{"formula": "Co3Ag", "sg": "P-6m2, hexagonal", "case": "Au(Ag), 1 out of 9", "xc": "r2SCAN", "remark": "doubtful: the cells may differ in a second way, such as a distortion that only some of them made, so their differences needn't come from the stated change", "average bond length at the dopant site (12 nearest neighbors) [Å]": 2.691}
{"formula": "Hf5TiZr2O2", "sg": "I4/mmm, tetragonal", "xc": "MACE-MPA-0 (machine-learned potential)", "compression modulus [GPa]": 123}
{"formula": "ordered Cd0.25Hg0.75O", "sg": "Pm, monoclinic", "xc": "MACE-MPA-0 (machine-learned potential)", "remark": "doubtful: it includes the strain energy of another functional's geometry", "mixing enthalpy with respect to Pnma HgO and Pnma CdO [meV/atom]": 42.38}
{"formula": "TaPt", "sg": "Pmma, orthorhombic", "case": "Zn(Pt), 1 out of 16", "xc": "r2SCAN", "D(E) averaged from about 0.4 eV below to about 0.4 eV above EF [states/eV per atom]": 0.703}
{"formula": "Y3GaN", "sg": "Pm-3m, cubic", "case": "neutral V(Ga), 40-site supercell", "xc": "r2SCAN", "mean outward relaxation of the nearest neighbours around the defect [Å]": 0.049, "displacement d_max of the most displaced host atom [Å]": 0.049}
{"formula": "(11-20) ZrAuIn surface", "sg": "P6_3/mmc, hexagonal", "case": "thickness t = 9.6 Å", "xc": "BLYP", "D(E) averaged from about 0.2 eV below to about 0.2 eV above EF [states/eV per atom]": 0.654}
{"formula": "BaIrO3", "sg": "C2/c, monoclinic", "case": "Br(O) (site 5 of 5), 1 out of 18", "xc": "PBEsol", "D(E) averaged from about 0.4 eV below to about 0.4 eV above EF [states/eV per atom]": 0.544}
{"formula": "IrN2", "sg": "P2_1/c, monoclinic", "xc": "DD-RSH-CAM", "calculated maximum bandgap in the neighbourhood of the Fermi energy [eV]": 0.914, "calculated HOMO-LUMO energy gap ΔEHL [eV]": 0.914}
{"formula": "alpha-PbO2", "sg": "Pbcn, orthorhombic", "case": "Pt(Pb), 1 out of 8", "xc": "r2SCAN", "unit-cell parameter a [Å]": 4.979, "cell length b [Å]": 5.899, "c lattice constant [Å]": 5.447, "average bond length at the dopant site (6 nearest neighbors) [Å]": 2.017, "change in cell volume per atom [%]": -2.738}
{"formula": "YAlN2", "sg": "P4/mmm", "xc": "LDA", "calculated electronic band gap [eV]": 0.49}
{"formula": "CsRbTl2I4", "sg": "P2/m, monoclinic", "case": "In(Tl) (site 1 of 2), 1 out of 8", "xc": "HSE06", "calculated maximum bandgap in the neighbourhood of the Fermi energy [eV]": 3.523, "calculated HOMO-LUMO energy gap ΔEHL [eV]": 3.523}
{"formula": "NaYP2S6", "sg": "P-1, triclinic", "case": "neutral V(S) (site 1 of 6), 40-atom supercell, referenced to the pure elements", "xc": "SG4", "remark": "doubtful: it includes the strain energy of another functional's geometry", "formation energy [eV]": 1.43}